crystal & symmetry & functional & energy relative to the R3m structure [meV/atom] \\
\hline
3C-SiC & F-43m & PBE & 0.51 \\